Calculated properties

Compound & Space group & System & Theory & Result \\
\hline
intermetallic SrLa₅Ag₆ & Cmmm & (1 0 0) surface plane, 8.0-Å-thick slab & r2SCAN+SOC & electron work function 2.9 eV \\
CaHfO3 & R-3 & (11-20) surface, 5.5 Å film & r2SCAN+D3(BJ)-ATM & surface energy per unit area 1.5 J m-2 \\